First-principles data

| Formula | System | Functional | Remark | Electromechanical coupling factor kt² [%] |
|---|---|---|---|---|
| boron-doped wurtzite AlN (8.33% of cation sites) | (0001) film, +1% biaxial strain, one Al$_{44}$B$_4$N$_{48}$ SQS | DFT (r2SCAN) | the same calculation in r2SCAN+rVV10 missed its lab check | 7.2 |